DFT results

An O atom (neighbours Ga at 1.91 Å (which has 4 O), Ga at 1.91 Å (4 O), Zn at 2.08 Å (4 O), In at 2.31 Å (5 O)) in amorphous oxide with a metal composition of In:Ga:Zn = 1:1:4 (defect-free quenched configuration #2) was studied in r2SCAN ΔSCF (remark: not checked against measurements; a learned potential made the glass), where its core-electron binding energy shift ΔCEBE of O 1s from the O mean in the defect-free film equals 0.82 eV.
An O atom (of a hydroxyl; neighbours Zn at 2.12 Å (which has 5 O), In at 2.24 Å (6 O), In at 2.31 Å (6 O); H at 0.996 Å; 1.0 Å from the defect) at interstitial H (charge -1; as a hydroxyl; nearest metals In at 2.3 Å, In at 2.5 Å, Zn at 2.5 Å, In at 2.6 Å and In at 2.8 Å) in amorphous In-Ga-Zn oxide (In:Ga:Zn = 4:2:3) was studied in LAK ΔSCF on r2SCAN geometries (remark: a learned potential made the glass; metals trap two of the electrons, and in HSE06 such forms are almost never as stable as charge +1; without the cell's charged background, about 0.2 eV higher per unit of positive charge), where its core-electron binding energy shift ΔCEBE of O 1s from the O mean in the defect-free film equals 1.14 eV.
Within LAK ΔSCF on r2SCAN geometries, an O atom (bonded to 2 Ti at 1.87 to 1.98 Å and 1 Hf at 2.03 Å; 1.6 Å into the monoclinic HfO2(010) from the electrode's outer plane) in a stack of monoclinic HfO2(010) between TiN(001) electrodes with 7.5 more O per nm² (remark: atoms' shifts narrowly missed their lab check; one small model of the interface; the shift's zero is unsure by a few tenths of an eV) is found to have an O 1s binding energy shift relative to the average in monoclinic HfO$_2$(010) at 3 to 5.5 Å from the metal of -0.85 eV.
A surface O atom (bonded to H and 2 La, and to Hf of the adsorbate; 0.1 Å above the adsorbate-free surface's top heavy atom) beside the adsorbed product of the step O-H* + Hf(NMe2)4 → O-Hf(NMe2)3* + HNMe2 on hydroxylated hexagonal La2O3(0001), with 10.0 OH per nm² (coverage 0.83 per nm²) was studied in HSE06 ΔSCF on r2SCAN+rVV10 geometries (remark: its lab check passed, but had no case like this; one of several forms of this termination; the surface is metastable, as it has a lower form; the substrate's O line converged slowly; the product may have lower forms; a little less sure, as it converged slowly), where its O 1s core-level shift with respect to the substrate line equals 2.81 eV.
Within HSE06 ΔSCF on r2SCAN geometries, an O atom (neighbours Ga at 1.92 Å (which has 6 O), In at 2.01 Å (5 O), In at 2.28 Å (6 O); 2.87 Å from the defect) at an O vacancy holding one H (charge +1; as H on metal; the missing O was bonded to 1 In, 1 Ga and 2 Zn; nearest metals Zn at 1.9 Å, Zn at 1.9 Å, In at 2.3 Å, Ga at 2.9 Å and Ga at 3.6 Å) in amorphous oxide with a metal composition of In:Ga:Zn = 1:1:2 (remark: not checked against measurements; a learned potential made the glass; without the cell's charged background, about 0.2 eV higher per unit of positive charge) is found to have a core-electron binding energy shift ΔCEBE of O 1s from the O mean in the defect-free film of -0.96 eV.
An O atom (bonded to 3 Al of the surface; one of 2 alike) of reacted O2 (split into 2 × O (on Al)) on bare Al(111) (coverage 0.91 per nm²) was studied in PBEsol ΔSCF on r2SCAN+rVV10 geometries (remark: not checked against measurements; other products may be lower), where its work-function-corrected O 1s binding energy shift vs. O with 2 bonded H neighbours in H$_2$O vapour (Φ of the adsorbate-free surface added) equals -4.67 eV.
An O atom (in C2H5Cl2HfO2; bonded to H, C and Hf) of the adsorbed product of the step O-HfCl3* + glycol → O-HfCl2(OCH2CH2OH)* + HCl (earlier: HfCl4 binds at O-H and loses Cl as HCl) on hydroxylated α-cristobalite SiO$_2$(101) (single silanols, 4.9 OH/nm²) (0.61 nm⁻² coverage) was studied in PBEsol ΔSCF on r2SCAN+rVV10 geometries (remark: not checked against measurements; the product may have lower forms), where its core-level O 1s binding-energy shift (relative to O bonded to H and C in gaseous glycol, the mean over its unlike such atoms) equals 1.27 eV.
An O atom (bonded to 4 Hf at 2.10 to 2.22 Å; 3.2 Å from the defect's centre; 4.3 Å into the monoclinic HfO2(010) from the electrode's outer plane) at interstitial O (1.5 Å into the monoclinic HfO2(010) from the electrode's outer plane) in a stack of monoclinic HfO2(010) between W(110) electrodes with 5.6 more O per nm² was studied in LAK ΔSCF on r2SCAN geometries (remark: atoms' shifts narrowly missed their lab check; one small model of the interface), where its E$_B$(O 1s, with defect) − E$_B$(O 1s, same atom without defect) equals 0.12 eV.
An O atom (in C2CoNO3; bonded to C; one of 2 alike) of reacted Co(CO)3(NO) (split into C2CoNO3 (on Co and Si) and CO (on Co)) on bare CoSi2(111), ending in a Si-Co-Si trilayer (coverage 0.91 per nm²) was studied in r2SCAN ΔSCF on r2SCAN+rVV10 geometries (remark: not checked against measurements; other products may be lower), where its ΔE$_B$(O 1s) relative to C-bonded O in Co(CO)$_3$(NO) gas with the surface's pre-adsorption work function added equals -2.12 eV, its initial-state component of the O 1s binding energy shift with respect to O bound to C in gaseous Co(CO)$_3$(NO), vacuum-referenced by adding the adsorbate-free surface's work function equals 0.24 eV and its final-state effect on the O 1s core-electron binding energy shift from O bonded to C in gaseous Co(CO)$_3$(NO), with energy scales aligned by adding the adsorbate-free surface's work function equals -2.36 eV.
Within LAK ΔSCF on r2SCAN geometries, an O atom (of a hydroxyl; neighbours Ga at 1.95 Å (which has 5 O), In at 2.37 Å (4 O), In at 2.39 Å (6 O); H at 0.983 Å; 0.98 Å from the defect) at interstitial H (charge -1; as a hydroxyl; nearest metals Ga at 2.5 Å, In at 2.7 Å, Ga at 2.8 Å, In at 3.1 Å and Ga at 3.3 Å) in In-Ga-O in the amorphous phase (In:Ga at. ratio 1:1) (remark: a learned potential made the glass; it may ionize in a larger cell; metals trap two of the electrons, and in HSE06 such forms are almost never as stable as charge +1; includes a lasting rearrangement of the glass; without the cell's charged background, about 0.2 eV higher per unit of positive charge) is found to have a core-electron binding energy shift ΔCEBE of O 1s from the O mean in the defect-free film of 0.60 eV.
An O atom (bonded to 2 Si at 1.63 to 1.64 Å with an angle of 138°; 2.7 Å from the defect's centre; 3.7 Å into the amorphous SiO2 from the interface) at interstitial C (charge 0; 4.7 Å into the amorphous SiO2 from the interface) in a stack of SiO2 on 4H-SiC(11-20) was studied in PBEsol ΔSCF on HSE06 geometries (remark: atoms' shifts narrowly missed their lab check; one small model of the interface), where its O 1s binding energy shift relative to the average inside the defect-free amorphous SiO$_2$ equals -0.06 eV, its initial-state contribution to the O 1s core-level shift relative to the mean line position inside defect-free amorphous SiO$_2$ equals 0.26 eV and its final-state relaxation component of the oxygen 1s photoemission shift from the average line inside the amorphous SiO$_2$ before the defect is introduced equals -0.32 eV.
An O atom (bonded to 3 Al at 1.73 to 1.95 Å; 3.4 Å into the amorphous Al2O3 from the electrode's outer plane) in a stack of Mo(110)/a-Al$_2$O$_3$/Mo(110) (+6.2 O/nm²) was studied in r2SCAN ΔSCF (remark: atoms' shifts narrowly missed their lab check; one small model of the interface; the stack has a lower, rebuilt form; the shift's zero is unsure by a few tenths of an eV), where its O 1s core-electron binding energy shift (ΔCEBE), zeroed at the mean for amorphous Al$_2$O$_3$ lying 3 to 5.5 Å from the metal equals -0.46 eV.
Within PBEsol ΔSCF on r2SCAN geometries, a Ga-for-Hf substitution next to an interstitial H atom ($\mathrm{Ga_{Hf}}$–$\mathrm{H_{i}}$) in hafnium zirconate (HfZrO$_4$) in Pc (polar orthorhombic phase, Hf and Zr in alternate (001) planes, charge 0, atom: O with 1 H at 0.98 Å, 1 Ga at 2.04 Å, 1 Hf at 2.36 Å and 1 Zr at 2.38 Å, 1.0 Å from the defect) (remark: such values missed their lab check) is found to have an O 1s XPS chemical shift vs. the equivalent site in the defect-free crystal of 1.69 eV and an O 1s core-level binding energy shift relative to the average over O sites in the perfect crystal of 1.46 eV.
An O atom (bonded to 3 Al at 1.71 to 1.85 Å; 5.3 Å into the amorphous Al2O3 from the interface) in a stack of Al$_2$O$_3$ layer on the (110) surface of In$_{0.5}$Ga$_{0.5}$As was studied in HSE06 ΔSCF (remark: atoms' shifts narrowly missed their lab check; one small model of the interface; the alloy is an ordered stand-in), where its ΔE$_B$(O 1s) referenced to the average line position inside the a-Al$_2$O$_3$ layer equals -0.07 eV.
An O atom (bonded to 3 Al at 1.79 to 1.96 Å and 1 Hf at 2.39 Å; 1.9 Å into the amorphous Al2O3 from the interface) in a stack of HfO$_2$ on Al$_2$O$_3$ (both amorphous) was studied in HSE06 ΔSCF (remark: atoms' shifts narrowly missed their lab check; one small model of the interface; the band offset between the layers probably has the wrong sign), where its ΔE$_B$(O 1s) referenced to the average line position inside the a-HfO$_2$ layer equals 1.27 eV.
Within r2SCAN ΔSCF, an O atom (neighbours In at 2.07 Å (which has 5 O), In at 2.12 Å (6 O), In at 2.23 Å (5 O), In at 2.28 Å (5 O); 2.43 Å from the defect) at an O vacancy (charge +2; the missing O was bonded to 3 In; nearest metals In at 2.1 Å, In at 2.4 Å, In at 2.5 Å, Ga at 3.1 Å and Zn at 3.5 Å) in amorphous In-Ga-Zn oxide (In:Ga:Zn = 5:1:3) (remark: not checked against measurements; a learned potential made the glass; without the cell's charged background, about 0.2 eV higher per unit of positive charge) is found to have a core-electron binding energy shift ΔCEBE of O 1s from the O mean in the defect-free film of 0.28 eV.